compound & case & functional & remark & result \\
\hline
the gas-phase dissociative electron attachment e⁻ + OsOCl3 → OsOCl2 + Cl⁻ & - & B2GP-PLYP-D3(BJ)//ωB97X-D3(BJ) & not checked against measurements & thermochemical threshold energy at 0 K -0.97 eV \\
cyclo-C(CH$_3$)CH$_2$CH$_2$CHCH_ads at the Al/Sc-terminated Al$_3$Sc(111) surface & - & rev-vdW-DF2 & - & net Bader charge on the adsorbate -0.68 e; work function change on adsorption (one adsorbate per 1.16 nm²) -0.64 eV; highest harmonic wavenumber of the adsorbate 3012 cm-1 \\
clean Pt(111) & reaction Ru(dmbd)(CO)3 → Ru(dmbd)(CO)2* + CO* (Ru(dmbd)(CO)3 = tricarbonyl(2,3-dimethylbutadiene)ruthenium), supercell area of 1.07 nm² & RPBE//r2SCAN+rVV10 & not checked against measurements; its electronic state is in doubt & reaction energy (from the separated reactants to the adsorbed products, with the surface annealed) -1.21 eV \\
Σ51 (117)[1-10] symmetric tilt grain boundary in diamond-cubic Ge & - & r²SCAN & not checked against measurements; may depend on the cell's size & work of separation to the crystal's plain, relaxed faces 2.25 J/m² \\
clean Mo(110) & reaction MoO2Cl2 → MoO2Cl* + Cl* at a full inhibitor layer of butanoic acid (bound by nPrCOOH → C4H7O* + O* + ½ H2; 3.9 per nm²), less one molecule per cell,, 1.54 nm² supercell, gas pressure 10 Pa & transition-state theory on r2SCAN+rVV10 & not checked against measurements; the product can fall back, so it assumes a further step that takes 1 s; with estimated vibrations & log10 of the net rate per site in s⁻¹, ignoring competing reactions (250 °C) -3.8; log10 of the net rate per site in s⁻¹, ignoring competing reactions (400 °C) -3.0; log10 of the net rate per site in s⁻¹, ignoring competing reactions (550 °C) -2.4 \\
CH$_3$CH$_2$CH$_2$CH$_2$ adsorbed on the (110) facet of Mo$_3$Si with Si as the terminating layer & - & RPBE//rev-vdW-DF2 & the same calculation in rev-vdW-DF2 missed its lab check & formation energy (against CH4(g) and H2(g)) 3.00 eV \\
pre-reactive complex for gas-phase ligand exchange between Pt(CH2CHCH2)2 and AlCl3 to form Pt(CH2CHCH2)Cl and Al(CH2CHCH2)Cl2 & calculated as a singlet & PBE0-D3(BJ)//ωB97X-D3(BJ) & not checked against measurements & enthalpy at 298 K relative to the separated reactants -99.8 kJ/mol \\
bare Cu(111) & reaction Hf(NMe2)4 → C8H23HfN4* + H* (by C-H scission; Hf(NMe2)4 = tetrakis(dimethylamido)hafnium) at a full inhibitor layer of methanethiol (bound by MeSH → CH3S* + ½ H2; 6.1 per nm²), less one molecule per cell,, 1.48 nm² cell & r2SCAN+rVV10 & the inhibitors move aside, over an unknown barrier & reacting C-H distance at the transition state 1.92 Å; reacting H-Cu distance at the transition state 1.85 Å; reacting C-Cu distance at the transition state 3.01 Å \\
PH$_3$* ⟶ PH$_2$* + H* at the Si-terminated (011) facet of RhSi (MnP structure type, lattice constants b < a < c) & - & rev-vdW-DF2 & not checked against measurements & reaction energy (each species adsorbed separately) -0.31 eV \\
monoclinic (P21/c) HfO2 with Gd on 12.5% of the cation sites and compensating vacancies on 3.12% of the O sites & clamped to the polar phase's (001) plane at +2% biaxial strain, in its own lowest orientation, one quasi-random Hf28Gd4O62 cell & r2SCAN+rVV10 & - & mean Born effective charge of Gd 3.96 e; mean Born effective charge of Hf 5.08 e; mean Born effective charge of O -2.55 e \\
clean (110) surface of NiAl & Mo atom (bonded to 6 F, and to Ni of the surface) of intact adsorbed MoF6, coverage = 1.08/nm2 & r2SCAN on r2SCAN+rVV10 geometries & partly dissociated, with a bond stretched by over 18% & Bader charge of Mo (ground state) 2.26 e; Bader charge of Mo (with the core hole, counting its charge) 1.93 e; local spin moment of Mo (ground state) 1.11 μB; local spin moment of Mo (with the core hole) 2.10 μB; adsorbate's gain of Bader electrons with the core hole (which overstates the charge transfer) 1.25 \\
free pair of neutral helium and manganese atoms & state: lowest found, ratio: interaction energy / unscreened nuclear repulsion energy & scalar-relativistic r2SCAN & not checked against measurements & screening function (0.6 Å apart) 0.0612; screening function (0.7 Å apart) 0.0445; screening function (0.8 Å apart) 0.0324; screening function (0.9 Å apart) 0.0234; screening function (1 Å apart) 0.0170; screening function (1.1 Å apart) 0.0126 \\
Pca2₁ ZrO$_2$ with 6.25% Zn on cation sites, compensated by vacancies on 3.12% of O sites & no applied stress, one SQS realization with cell contents Zr$_{30}$Zn$_2$O$_{62}$ & r2SCAN+rVV10 & - & mean Born effective charge of Zn 2.47 e; mean Born effective charge of Zr 5.32 e; mean Born effective charge of O -2.65 e \\
reaction Mn(OH)$_2$(g) → Mn(OH)(g) + OH(g) & - & ωB97M-V//ωB97X-D3(BJ) & not checked against measurements & bond dissociation energy at 0 K 4.40 eV \\
baddeleyite (ZrO$_2$) & substitutional Sb on the Zr site, charge 0, spin 1/2, about C1 symmetry, nucleus: O with 1 Sb at 2.01 Å and 2 Zr at 2.07 to 2.17 Å, 2.01 Å from the atom with the most spin & DD-PBE0 on HSE06 geometries & this charge is never the stable one & isotropic ¹⁷O hyperfine coupling a -45.2 MHz; axial ¹⁷O hyperfine coupling b (A∥ = a + 2b) -12.5 MHz; quadrupole coupling eQVzz/h of ¹⁷O -3.89 MHz; net spin on the atom (in its Voronoi cell) 0.073 electrons \\
polar o-Hf$_{0.5}$Zr$_{0.5}$O$_2$ co-doped on the cation sublattice with Sc (12.5%) and Nb (12.5%) & no applied stress, one SQS realization with cell contents Hf$_{12}$Zr$_{12}$Sc$_4$Nb$_4$O$_{64}$ & r²SCAN & - & mean static permittivity (at fixed strain) 25.7; static permittivity along the long axis a (at fixed strain) 22.2; static permittivity along b (at fixed strain) 27.8; static permittivity along the polar axis c (at fixed strain) 27.1 \\